Calculated properties

Task: estimate the harmonic transition-state theory on rev-vdW-DF2 result for the reaction Rh(C2H4)2(acac)* + H* → Rh(C2H4)2* + Hacac* on Rh(100) (Hacac: acetylacetone (enol), acac: acetylacetonate) (remark: this method missed its lab check on barriers; the saddle is only one stage's, and another may be higher; DFT didn't follow the whole path).
Answer: log10 of the forward rate constant in s⁻¹ (200 °C, per site at unit coverages) 0.0, log10 of the forward rate constant in s⁻¹ (300 °C, per site at unit coverages) 2.5, log10 of the forward rate constant in s⁻¹ (400 °C, per site at unit coverages) 4.2 and log10 of the backward rate constant in s⁻¹ (300 °C, per site at unit coverages) -4.1

Q: What does HSE06-D3(BJ)//r²SCAN+rVV10 give for the etch step (*Si)GeH2Cl + H2O(g) → *SiH + GeH2Cl(OH)(g) (H2O breaking the last Ge-Si back bond) on H-Si(111) surface with each top Si atom singly terminated (cell area 1.15 nm²) (remark: its k-points omit Γ, so the gap may be too wide)?
A: The theoretical gap of the thin slab with its surface states (before the step) is 1.85 eV, the highest occupied level of the slab (before the step, relative to vacuum) is -5.58 eV, the lowest unoccupied level of the slab (before the step, relative to vacuum) is -3.72 eV, the theoretical gap of the thin slab with its surface states (at the transition state) is 1.85 eV, the theoretical gap of the thin slab with its surface states (after the step, with any gaseous product gone) is 1.85 eV and the highest occupied level of the slab (after the step, with any gaseous product gone, relative to vacuum) is -5.27 eV.

Q: What does r²SCAN+rVV10//rev-vdW-DF2 give for the surface reaction MoO2Br2_ads → MoO2Br_ads + Br_ads on Mo(110) with 3.6 × 10¹⁴ cm⁻² of preadsorbed C2H5 (supercell area of 1.12 nm²) (remark: the same calculation in rev-vdW-DF2 missed its lab check on clean surfaces' barriers; the saddle has no imaginary mode on a rigid slab; the layer rearranges into a higher form than its reference, and a lower one may exist)?
A: The energy of the transition state relative to the gas-phase reactant is -4.92 eV and the energy of the transition state less that on the clean surface, both relative to the gas is 0.83 eV.

Q: What does RPBE on r²SCAN geometries give for Ru diffusion via vacancies in TaN [P-62m] (substitutional on the Ta site, paired with a Ta vacancy, chemical potentials limited by the elemental phases or spontaneous vacancy formation, competing compounds neglected) (remark: the same calculation in r2SCAN missed its lab check; may not be converged with the cell's size; diffusion in real samples may be far faster)?
A: The activation energy of diffusion with equilibrium vacancies (Ta-rich) is 5.34 eV and the activation energy of diffusion with equilibrium vacancies (N-rich) is 3.37 eV.